Calculated properties

With HSE06, we obtain for LaZnPS (space group R-3m, rhombohedral) a volume of 23 Å³ per atom.
With HSE06, we obtain for Pt4AgZn5 (space group P4/mmm, tetragonal) (remark: doubtful: it includes the strain energy of another functional's geometry) a formation energy of -0.6 eV per atom.
With HSE03, we obtain for the (110) surface of Sc3CP (space group Cmcm, orthorhombic) (6.6 Å thick film) (remark: doubtful: it includes the strain energy of another functional's geometry) a surface energy of 1.7 J/m².
Calculations on a neutral O vacancy defect in RbO8 (space group P4/mmm, tetragonal) (cell size N_atoms = 36) with r2SCAN+D4 yield a density of states within about 0.4 eV of the Fermi level of 0.358 states/eV per atom.
With MS2, we obtain for Sn3Pb (space group I-42d, tetragonal) a density of states within about 0.4 eV of the Fermi level of 0.497 states/eV per atom and an energy of mixing from Sn and Pb in the I41/amd structure of 11.56 meV/atom.
Calculations on an ultrathin sheet of LaFI2 (space group P63/mmc, hexagonal) (4 ML) with rev-vdW-DF2 yield a computed band gap of 2.5 eV.
With EAM (force field), we obtain for Co6Pd3PtNi6 (space group Fmm2) a bulk modulus of 178 GPa.
With HSE06, we obtain for the (010) surface of YSc5S6 (space group C2/m, monoclinic) (16.5 Å thick film) (remark: doubtful: it includes the strain energy of another functional's geometry) a surface energy of 1.0 J/m².